First-principles data

When the (100) surface of YZrBi (I4/mmm) (8.5 Å film) is calculated with HSE06, the mean density of states in a window of roughly ±0.2 eV centred on EF is 0.929 states/eV per atom.